DFT results

We ran DFT (PBEsol) on orthorhombic Sm2MgRh2 (Immm) and found that its Hubbard-I f-to-conduction-band excitation energy is 5.2 eV.